Crystal; System; Theory; Remark; Shortest bond length Ge-Si [Å]; Longest bond length Ge-Si [Å]; Bond length Ge-Ga (to the adsorbate) [Å]
adsorbate-free (100) surface of Si0.5Ge0.5 with p(2×2)-ordered tilted dimers; "surface Ge atom (bonded to 3 Si, and to Ga of the adsorbate; 0.3 Å below the adsorbate-free surface's top heavy atom) beside reacted GaEt3 (split into C4H10Ga (on Ge) and C2H5 (on Si)), adsorbed at an areal density of 0.82/nm²"; r2SCAN+rVV10; "one random arrangement of the alloy; other products may be lower"; 2.41; 2.46; 2.42